DFT results

lukkulaisvaaraite (Ag2Pd14Te9) by r²SCAN → ε_2 at 0.5 eV excluding the intraband (Drude) term 83, ε_2 at 0.75 eV excluding the intraband (Drude) term 50, ε_2 at 1 eV excluding the intraband (Drude) term 44, ε_2 at 1.25 eV excluding the intraband (Drude) term 36, ε_2 at 1.5 eV excluding the intraband (Drude) term 30, ε_2 at 2 eV excluding the intraband (Drude) term 16